DFT results

crystal, space group, case, theory, remark, net magnetization [μ_B/atom]
CsUZrTe5, Pmma, -, DFT (PBEsol), doubtful, 0.21
Pb₂Al₃MnY₃, "P6̄2m, No. 189", -, optPBE-vdW, -, 0.16
ZnMnLa₂As₂S₂, "P4̄m2, No. 115", "(100) biaxial strain, ε∥ = +1%, ε⊥ = 0", DFT (r2SCAN), -, 0.00
Ga₄Co₄Fe₄NbTa₃, "P4̄3m, No. 215", +3% (111) biaxial strain, DFT (r2SCAN), -, 0.26